Calculated properties

According to r2SCAN, the BFe2Ni (110) surface (space group Pnma) has a work function of 4.6 eV.